barium mercury arsenide BaHg2As2 (I4_1/amd, No. 141) / r2SCAN meta-GGA / bulk modulus: 28 GPa
ZnMoO4 (P-1) / r2SCAN meta-GGA / bulk modulus: 73 GPa
Zr10Ni10Cu3Sn4Bi9 (R3, No. 146) / r2SCAN meta-GGA / bulk modulus: 102 GPa
TiTe (P4/nmm) / r2SCAN+D4 / bulk modulus: 46 GPa
cesium lanthanum zinc telluride CsLaZnTe3 (Cmcm, No. 63) / r2SCAN meta-GGA / bulk modulus: 18 GPa
lutetium ruthenium silicide LuRuSi3 (Cmmm, No. 65) / r2SCAN meta-GGA / bulk modulus: 126 GPa
molybdenum technetium silicide Mo3Tc2Si3 (I4/m, No. 87) / r2SCAN meta-GGA / bulk modulus: 263 GPa
molybdenite (MoS2) (P6_3/mmc, No. 194) / r2SCAN+rVV10 / bulk modulus: 55 GPa [measured: bulk modulus = 53.4 GPa]